r²SCAN run on 4H-SiC in P63mc, hexagonal, substitutional Ga on the C site (Ga_C), 4H polytype, hexagonal (h) C site, charge +1, 2 unpaired electrons finished: smallest eigenvalue of the on-site force-constant matrix of Ga = 14.9 eV/Å², intermediate principal value of the onsite force-constant tensor Φii of the gallium atom = 14.9 eV/Å², on-site force constant of Ga along the stiffest direction = 24.0 eV/Å²